Calculated properties

crystal; symmetry; system; functional; remark; result
gas-phase dissociative electron attachment e⁻ + MoMe5 → MoMe4 + CH3⁻; -; -; r2SCAN-D4//ωB97X-D3(BJ); not checked against measurements; thermochemical reaction threshold ΔE(0 K) 1.27 eV
o-phase Hf0.5Zr0.5O2 MIM stack (TiN(111) electrodes, O excess of 5.6 atoms nm⁻²); -; "Ti atom (bonded to 5 N at 2.05 to 2.16 Å and 1 O at 2.24 Å; bonded to the added O; 2.3 Å into the electrode from the electrode's outer plane that the polarization points towards) at O on N's site (1.1 Å into the electrode from the electrode's outer plane that the polarization points towards) in a stack"; r2SCAN; "one small model of the interface; the oxide has a head-to-head domain wall"; titanium net charge from Bader partitioning of the ground-state density 1.82 e
aqueous half-reaction [CuO(H2O)4]⁺ + H2O + H⁺ + e⁻ ⇌ [Cu(OH)(H2O)5]⁺; -; -; ωB97M-V/C-PCM//B3LYP-D4 with no outer waters; the same calculation in ωB97M-V/SMD missed its lab check; standard reduction potential vs. SHE 2.45 V
Zr; P63/mmc; Pb solute atom at an Zr lattice site near the I2 SF on (0001); r2SCAN; not checked against measurements; ΔE_seg (site adjacent to the fault plane, nearest position, negative = segregation favored) -0.407 eV
low-density a-InGaZnO4 (ρ = 4.75 g/cm³); -; "In atom (bonded to 5 O; 3.65 Å from the defect) at an O vacancy (charge 0; the missing O was bonded to 3 In; nearest metals In at 1.9 Å, In at 2.0 Å, In at 3.0 Å, Zn at 3.3 Å and In at 3.6 Å)"; r2SCAN; "not checked against measurements; a learned potential made the glass; with the core hole its sign may differ"; "initial-state indium 1s core-electron binding energy minus its mean value in the film without defects -0.21 eV; ΔEB(In 1s, initial state) with respect to the same site in the defect-free cell -0.13 eV"
w-AlN; -; aluminum-site lead (Pb_{Al}), charge -1, no free-carrier scattering, averaged over directions; PBEsol (partly with r2SCAN force constants) + T-matrix and Boltzmann transport; "the same calculation in r2SCAN missed its lab check on dopants that give free carriers; the defect's scattering is probably a little low"; "defect density required to reduce the lattice thermal conductivity by 10% at room temperature 1.2e+18 cm^-3; defect density required to reduce the lattice thermal conductivity by 50% at room temperature 2.7e+19 cm^-3"
dissociation of adsorbed BOH into adsorbed OH and B on W(110); -; -; rev-vdW-DF2; -; "B–O distance in the transition state, breaking bond 2.17 Å; abs(ν_imag) at the TS, rigid slab 312 cm^-1; net QTAIM charge on the adsorbate in the transition state -1.03 e; zero-point energy contribution to the forward activation barrier -0.02 eV"
gas-phase reaction CH3CH(CH3)NC(CH3)NC(CH3)CH3 → CH3C(CH3)NC(CH3)NH + CH3CHCH2; -; -; transition-state theory on r2SCAN-D4//PBE0-D3(BJ) with Lindemann falloff; the same calculation in ωB97M-V missed its lab check on main-group rates; log10 k(T, p) in s⁻¹ for T = 300 °C, p = 100 Pa, bath gas N2 -9.5
O at a subsurface interstitial site of Si-terminated Mo3Si(110); -; 1.5 O atoms/nm², most stable site up to 2.15 Å deep; RPBE on rescaled rev-vdW-DF2 geometries; the same calculation in rev-vdW-DF2 missed its lab check on pure metals; "ΔE_abs of O vs. gas-phase H2O − H2 (negative = exothermic) 2.76 eV; energy relative to adsorbed O 3.05 eV"
Si2N2O on Si(001); -; Si dangling bond (backed by three Si, a centre of the Pb family) near the interface, 0.8 Å into the Si from interface 1, total charge 0, reaction: Si-H → bare Si + H in a nearby bond; HISS + transition-state theory with a kT/h prefactor; "one path at one site in one model; the same calculation in HSE06 missed its lab check"; "log10(kf/s⁻¹) with zero-point energy correction at 125 °C -23.4; log10(kf/s⁻¹) with zero-point energy correction at 400 °C -8.3; common logarithm of the zero-point-corrected back-reaction rate in s⁻¹ at 125 °C 1.3; common logarithm of the zero-point-corrected back-reaction rate in s⁻¹ at 400 °C 6.3"
slab model of the orthorhombic Pca21 HfO2 (001) surface (free-standing, 6 cation layers); -; polar axis c, 1×2 cell, with 2 × (OH⁻ added on the positive face and H⁺ added on the negative face), doped with 1 Ba for Hf and 1 O vacancy per 52 Å² cell, dopants in the middle layers; r2SCAN+rVV10; "not checked against measurements; the doped film is only metastable; includes a lasting rearrangement of the host; sensitive to the arrangement of H; the k-mesh can miss a band edge"; "ionization energy I at the face with positive polarization charge 6.41 eV; ionisation energy at the polarisation's negative face 5.80 eV; EA (positive polar face) 2.33 eV; electron affinity (EA) on the face with negative polarisation charge 1.72 eV; calculated electronic band gap (counting any surface states) 4.1 eV"
Cl replacing Si at the coincidence heterointerface of the tetragonal polymorph of WSi2, (110) face, and the Ti-terminated (111) face of TiN; -; one solute atom per 0.71 nm², matched at 4:9 surface cells, rotated by 0.2°, TiN strained by 1.2% and 0.4%; RPBE; "the same calculation in r2SCAN missed its lab check; an idealized interface, with no sites tried inside the TiN; the conductor would break within itself first"; free-surface minus interface segregation energy per solute atom (Rice-Wang, negative = embrittling), with the solute on the WSi2 fracture surface -3.76 eV
non-crystalline Ga-Zn oxide of metal composition Ga:Zn = 2:1; -; Ga atom (bonded to 4 O at 1.81 to 1.90 Å) (the higher in coupling of 2 such), defect-free, quenched sample 1; r2SCAN with semicore states; "such values missed their lab check; a learned potential made the glass"; NQCC C_Q for Ga-71 19.0 MHz
gaseous HfI(NMe2)3⁺; -; doublet, cation of: tris(dimethylamido)iodohafnium; ωB97X-D3(BJ); -; ZPE 6.686 eV
Co(0001) (clean surface); -; "C atom (in CH3; bonded to 3 H, and to 3 Co of the surface) of the adsorbed product of the step SiMe3* → SiMe2* + Me* (earlier: SiMe3(NMe2) dissociates at its bond to NMe2), coverage 1.19 per nm²"; RPBE ΔSCF on r2SCAN+rVV10 geometries; "not checked against measurements; the product may have lower forms"; C 1s binding energy plus the adsorbate-free surface's work function, minus the 1s binding energy of C bonded to 3 H and one Si in gas-phase Me3SiNMe2 -0.92 eV
rearranged, fluorinated (110) surface of rutile TiO2 with terminal and bridging fluorine, after adsorbing 7.0 molecules of HF per square nanometer; -; 1.15 nm² cell; r2SCAN+rVV10; "a rebuilt layer, which a real surface needn't reach; sensitive to the slab's thickness"; "mean net Bader charge before modification, lifted surface Ti atoms bonded to 2 added F atoms 2.41 e; post-modification mean Bader charge, lifted surface Ti bonded to 2 added F 2.48 e; mean bond length before surface treatment for the retained back bonds to oxygen of a lifted surface titanium atom binding 2 added F 1.865 Å; average post-modification Ti–O bond distance over the unbroken backbonds of lifted surface Ti coordinated to 2 added F 2.087 Å"
amorphous Si52N56H16 (a model of Si-rich SiN:H at 13 at.% H concentration); -; reaction Si-N + H2O → Si-OH + H-N of one molecule with one Si-N bond, at one 1.73 Å bond picked as typical, with the attacked Si bonded to 1 H, 2 N and 1 Si, and the leaving N to 3 Si at angles of 108° and 127° to the bond, before the molecule comes; r2SCAN+rVV10; the glass is a bond-switching model; "QTAIM charge of the attacked Si center 1.97 e; QTAIM charge of the leaving N atom -2.33 e"
Ge (Fd-3m) with Al on 1.56% of the Ge sites (6.8×10²⁰ cm⁻³); -; periodic array of neutral dopants, at the undoped r2SCAN lattice, no spin-orbit coupling, conduction band edge taken at L; HSE06 on r2SCAN geometries; this method missed its lab check; "rigid-band blue shift of the absorption edge of the undoped host at the same hole density 0.598 eV; conductivity effective mass of the undoped host with the same number of holes in the rigid-band model 0.291 m₀; rigid-band unscreened plasma energy of the pristine host at equal hole density 1.80 eV"
gas-phase reaction SbMe2(NEtMe) → SbMe2 + NEtMe; -; -; a collision-limit estimate on ωB97M-V//PBE0-D3(BJ); not checked against measurements; "common logarithm of an upper bound on the high-pressure-limit rate constant in s⁻¹ at 200 °C -4.3; common logarithm of an upper bound on the high-pressure-limit rate constant in s⁻¹ at 300 °C -0.1; common logarithm of an upper bound on the high-pressure-limit rate constant in s⁻¹ at 400 °C 2.8"
gas-phase reaction HfI4 + NH3 → HfI3(NH2) + HI; -; -; ωB97M(2)//PBE0-D3(BJ); not checked against measurements; ΔH_rxn at 298 K 66.2 kJ/mol
2H-WS2 (P63/mmc) substitutionally doped with phosphorus to 5.7×10²⁰ cm⁻³ (1.56% of the sulfur sites); -; bulk layered crystal, periodic array of neutral dopants, at the undoped r2SCAN+rVV10 lattice, no spin-orbit coupling; r2SCAN on r2SCAN+rVV10 geometries; not checked against measurements; "energy shift of the top of the valence band on doping, with the cores of the host atoms lined up 0.072 eV; valence-band-edge spectral weight after doping 96 %; P character at the top of the valence band 2.4 %; EC(doped) − EC(undoped) with the host cores aligned 0.021 eV; unfolded spectral weight of the conduction band minimum 98 %; P contribution to the conduction band minimum 0.2 %"
isolated neutral He–Rb atom pair; -; lowest electronic state found; scalar-relativistic r2SCAN; -; "relative energy E_rel of the second-lowest vs. the lowest electronic configuration found at 0.3 Å 0.52 eV; relative energy E_rel of the second-lowest vs. the lowest electronic configuration found at 0.35 Å 0.67 eV; relative energy E_rel of the second-lowest vs. the lowest electronic configuration found at 0.4 Å 0.92 eV"
gaseous trifluoroiodomethane (CF3I); -; "F atom (bonded to C; one of 3 alike), isolated molecule"; RPBE ΔSCF on r2SCAN+rVV10 geometries; -; "fluorine 1s ionisation energy referred to the vacuum level and calibrated against one measured line 694.35 eV; F 1s binding energy minus that of F bonded to H in gaseous HF 0.04 eV"
non-crystalline In-Zn oxide of metal composition In:Zn = 1:1; -; "O atom (bonded to 3 In and 1 Zn; to 4 In and 1 Zn without the defect; 3.10 Å from the defect) at an O vacancy (charge +2; the missing O was bonded to 4 In; nearest metals In at 1.8 Å, In at 2.3 Å, In at 2.7 Å, In at 2.7 Å and In at 3.4 Å)"; HSE06 on r2SCAN geometries; "such values missed their lab check; a learned potential made the glass; the structure isn't a minimum in HSE06; includes a lasting rearrangement of the glass"; ¹⁷O QCC (C_Q) 5.43 MHz